First-principles data

According to DFT (r2SCAN), tetragonal SrRu2Ge2B [P4/mmm] has a boron 2p occupation number per atom of 2.2 and a centroid of the occupied B 2p PDOS (E_F = 0) of -4.54 eV.
At the DFT (r2SCAN) level, tetragonal NdPt2Ge2 [I4/mmm] shows a neodymium 5d occupation number per atom of 2.1, a centroid of the occupied Nd 5d PDOS (E_F = 0) of -2.72 eV, a platinum 5d occupation number per atom of 9.0, a centroid of the occupied Pt 5d PDOS (E_F = 0) of -3.75 eV, a germanium 4s occupation number per atom of 1.4 and a centroid of the occupied Ge 4s PDOS (E_F = 0) of -9.62 eV.
According to DFT (r2SCAN), tetragonal PdAuZn2 [P4/mmm] has a palladium 4d occupation number per atom of 9.6, a centroid of the occupied Pd 4d PDOS (E_F = 0) of -3.26 eV, a gold 5d occupation number per atom of 9.8, a centroid of the occupied Au 5d PDOS (E_F = 0) of -5.12 eV, a zinc 3d occupation number per atom of 10 and a centroid of the occupied Zn 3d PDOS (E_F = 0) of -7.68 eV.
According to DFT (r2SCAN), tetragonal Mg4Ag [I4/mmm] has a silver 4d occupation number per atom of 9.9 and a centroid of the occupied Ag 4d PDOS (E_F = 0) of -5.54 eV.
At the r²SCAN+U level, monoclinic CuMnPtO6 [C2/c] shows an oxygen 2p occupation number per atom of 4.8 and a centroid of the occupied O 2p PDOS (E_F = 0) of -3.55 eV.
At the DFT (r2SCAN) level, rhombohedral Zn3GaAlSe6 [R3] shows a zinc 3d occupation number per atom of 10, a centre of gravity of the occupied Zn 3d states with respect to the top of the valence band of -6.37 eV, a gallium 4s occupation number per atom of 1.0, a centre of gravity of the occupied Ga 4s states with respect to the top of the valence band of -7.30 eV, a gallium 4p occupation number per atom of 1.7 and an aluminum 3p occupation number per atom of 1.6.
At the r²SCAN+rVV10 level, triclinic K4PdP2S8 [P-1] shows a potassium 3p occupation number per atom of 6.0, a centre of gravity of the occupied K 3p states with respect to the top of the valence band of -12.99 eV, a palladium 4d occupation number per atom of 8.9, a centre of gravity of the occupied Pd 4d states with respect to the top of the valence band of -2.14 eV, a phosphorus 3p occupation number per atom of 2.8 and a sulfur 3p occupation number per atom of 4.7.
According to DFT (r2SCAN), monoclinic LaPdCu [C2/m] has a copper 3d occupation number per atom of 9.7 and a centroid of the occupied Cu 3d PDOS (E_F = 0) of -2.97 eV.
According to DFT (r2SCAN), hexagonal PdIn6Ge2 [P-62m] has a palladium 4d occupation number per atom of 9.3, a centroid of the occupied Pd 4d PDOS (E_F = 0) of -3.55 eV, an indium 5s occupation number per atom of 1.2, a centroid of the occupied In 5s PDOS (E_F = 0) of -4.80 eV, an indium 5p occupation number per atom of 1.7 and a centroid of the occupied In 5p PDOS (E_F = 0) of -4.05 eV.
At the DFT (r2SCAN) level, tetragonal ScNiPt6 [P4/mmm] shows a scandium 3d occupation number per atom of 1.9, a centroid of the occupied Sc 3d PDOS (E_F = 0) of -3.14 eV, a nickel 3d occupation number per atom of 8.6, a centroid of the occupied Ni 3d PDOS (E_F = 0) of -2.41 eV, a platinum 5d occupation number per atom of 8.9 and a centroid of the occupied Pt 5d PDOS (E_F = 0) of -3.47 eV.
According to DFT (r2SCAN), orthorhombic U2ZrS5 [Pnma] has a uranium 6d occupation number per atom of 2.1, a uranium 5f occupation number per atom of 3.1, a centroid of the occupied U 5f PDOS (E_F = 0) of -0.60 eV, a zirconium 4d occupation number per atom of 2.6, a sulfur 3p occupation number per atom of 4.5 and a centroid of the occupied S 3p PDOS (E_F = 0) of -4.14 eV.
At the r²SCAN+rVV10 level, orthorhombic BaBi2Se4 [Cmcm] shows a barium 5p occupation number per atom of 6.0, a centre of gravity of the occupied Ba 5p states with respect to the top of the valence band of -12.51 eV, a bismuth 6s occupation number per atom of 2.0, a centre of gravity of the occupied Bi 6s states with respect to the top of the valence band of -10.14 eV, a bismuth 6p occupation number per atom of 2.3 and a selenium 4p occupation number per atom of 4.8.